The etch step (*Ge)GeH2(OH) + HF(g) → *GeH + GeH2F(OH)(g) (HF breaking the last Ge-Ge back bond) on H-terminated Ge(111) (one H per surface Ge atom) (1.25 nm² slab model) was studied in HSE06-D3(BJ)//r2SCAN+rVV10 (remark: its k-points omit Γ, so the gap may be too wide), where its theoretical initial thin-slab band gap including surface states equals 1.82 eV, its energy of the highest occupied state of the initial slab, referenced to vacuum equals -5.07 eV, its slab LUMO energy vs. vacuum before the reaction step equals -3.25 eV, its theoretical electronic gap of the thin slab model at the TS geometry, counting surface states equals 1.83 eV, its theoretical post-step slab gap (thin slab, incl. surface states, free of gaseous products) equals 1.82 eV and its top of the slab's occupied states relative to vacuum at the end of the step, with any evolved gas removed equals -4.87 eV. Within r2SCAN+rVV10, the reaction Zn-O-H* + TiCl4 → Zn-O-TiCl3* + HCl (next cycle's ligand exchange; following O-H* + ZnMe2 → O-ZnMe* + CH4 and then O-ZnMe* + H2O → O-Zn(OH)* + CH4; the grafted Zn is bonded to one O and one OH of the surface) on hydroxylated α-cristobalite SiO2(101) (single silanols, 4.9 OH/nm²) (lateral cell size 1.63 nm²) is found to have a theoretical band gap of the thin slab before the reaction step (surface states included) of 5.60 eV. The reaction Zn(C2H5)2(g) → ZnC2H5* + C2H5* (dissociative adsorption; ZnC2H5 goes to the N atom and C2H5 to the Ga atom) at two bonded surface atoms (bare Ga and bare N) on clean GaN(11-20) (1.14 nm² cell) was studied in HSE06-D3(BJ)//r2SCAN+rVV10 (remark: its k-points omit Γ, so the gap may be too wide), where its theoretical band gap of the thin slab before the reaction step (surface states included) equals 3.96 eV, its energy of the slab's highest occupied state with respect to vacuum prior to reaction equals -6.65 eV, its energy of the slab's lowest unoccupied state relative to the vacuum level before reaction equals -2.69 eV and its theoretical thin-slab band gap including surface states with the products adsorbed equals 3.44 eV. Within HSE06-D3(BJ)//r2SCAN+rVV10, the reaction In(CH3)2* → InCH3* + CH3* (decomposition of an adsorbed fragment; the group's CH3 moves to a surface Al atom that is three or more bonds from its site, and its In atom bonds to a surface N atom that is two bonds from its site) at two bonded surface atoms (Al-H and N-In(CH3)2) on otherwise clean AlN(10-10) (1.23 nm² cell) (remark: its k-points omit Γ, so the gap may be too wide; the saddle may be that of another motion) is found to have a theoretical E_gap (thin slab, incl. surface states, TS) of 4.00 eV.